According to MACE-MPA-0 (machine-learned potential), NaH₃N₃C₃O₃Cl (R3m, No. 160) has an E_f of -1.0 eV/atom. At the DFT-PBEsol level, ScTaMo₄ (F4̄3m, No. 216) shows an E_f of 0.0 eV/atom. According to DFT-HSE06, HfMoB₂ (Amm2, No. 38) has an E_f of -0.8 eV/atom. According to PET-OMat-S (machine-learned potential), CaIn₂Se₄ (Fd3̄m, No. 227) has an E_f of -0.9 eV/atom. According to r2SCAN+SOC, Ti2WRh3 (P4/mmm) (remark: doubtful: it includes the strain energy of another functional's geometry) has an E_f of -0.5 eV/atom. At the MACE-MPA-0 (machine-learned potential) level, LiKO (R3m, No. 160) shows an E_f of -1.4 eV/atom. At the DFT-PBEsol level, TiMo₃CN₃ (Pm3̄m, No. 221) shows an E_f of -0.6 eV/atom. At the DFT-PBEsol level, Ba₂SrRuSe₆ (R3̄, No. 148) shows an E_f of -1.1 eV/atom. At the DFT (LDA) level, Hf4GeC2S (P-6m2) shows an E_f of -1.2 eV/atom. According to DFT-r2SCAN, Lu₂NS (P6₃/mmc, No. 194) has an E_f of -2.1 eV/atom. According to SCAN+rVV10, CdRhPdZn (F-43m) has an E_f of -0.3 eV/atom. According to DFT-PBEsol, Cs₃TaO₂S₂ (Imm2, No. 44) has an E_f of -1.8 eV/atom. According to DFT-r2SCAN, CsScCdCl6 (P312) has an E_f of -2.1 eV/atom. At the PET-OMAD-S (machine-learned potential) level, InGa₂N₂As (Imm2, No. 44) shows an E_f of -0.2 eV/atom. According to optPBE-vdW, Li2AgPS4 (I-42m) has an E_f of -0.8 eV/atom. According to DFT-HSE06, Sc₂RuNi (P4/mmm, No. 123) (remark: doubtful: it includes the strain energy of another functional's geometry) has an E_f of -0.7 eV/atom. At the DFT-PBEsol level, Mg₂HgZnSe₄ (Pmm2, No. 25) shows an E_f of -0.8 eV/atom. At the DFT-r2SCAN level, PbZrO₃ (R3̄c, No. 167) shows an E_f of -2.8 eV/atom. According to optPBE-vdW, L21 MnPd₂Sn has an E_f of -0.3 eV/atom. At the SevenNet-l3i5 (machine-learned potential) level, HgF₂ (Fm3̄m, No. 225) shows an E_f of -1.5 eV/atom. Experimentally, it has a formation enthalpy of -418 kJ/mol (298 K). At the PET-OMAD-S (machine-learned potential) level, RbRhSe₂ (R3m, No. 160) shows an E_f of -0.7 eV/atom. According to vdW-DF-cx, La₆BiAsO₁₂ (R3̄, No. 148) (remark: doubtful: it includes the strain energy of another functional's geometry) has an E_f of -3.0 eV/atom. At the RPA@r2SCAN level, ScPtSn (F4̄3m, No. 216) shows an E_f of -1.0 eV/atom. At the PET-OMat-S (machine-learned potential) level, Y₃GaAlN₅ (I4mm, No. 107) shows an E_f of -1.1 eV/atom. At the PET-MAD-S 1.6 (machine-learned potential) level, MgCdHgZnS₄ (Pm, No. 6) shows an E_f of -0.9 eV/atom. At the MS2 level, Ta₂RuAl (Immm, No. 71) shows an E_f of -0.3 eV/atom. At the PBEsol+D3(BJ) level, Cd4ZnSeTe4 (R3m) (remark: doubtful: it includes the strain energy of another functional's geometry) shows an E_f of -0.3 eV/atom. At the SevenNet-0 (machine-learned potential) level, FeMn₄ (I4/m, No. 87) (remark: not the ground state) shows an E_f of 0.0 eV/atom. At the DFT (LDA) level, Si3Ge5 (Pmm2) (remark: doubtful: it includes the strain energy of another functional's geometry) shows an E_f of 0.0 eV/atom. At the MACE-MPA-0 (machine-learned potential) level, K₃SeO₄H (P4̄3m, No. 215) shows an E_f of -1.3 eV/atom. According to optPBE-vdW, CdGaSn₂ (P4/mmm, No. 123) has an E_f of 0.1 eV/atom. According to PBEsol+D3(BJ), AgGa₃ (P4/mmm, No. 123) (remark: doubtful: it includes the strain energy of another functional's geometry) has an E_f of 0.0 eV/atom.